Calculated properties

r²SCAN with HSE06 band edges run on zinc-blende CdS [F-43m, cubic], interstitial tantalum, at the allowed chemical potentials that minimize its formation energy (remark: further charges may be stable) finished: formation energy with Fermi level in mid gap = 3.14 eV
r²SCAN with HSE06 band edges run on HP2-SiS2 [P21/c, monoclinic], interstitial hydrogen, at the allowed chemical potentials that minimize its formation energy finished: formation energy with Fermi level in mid gap = 1.55 eV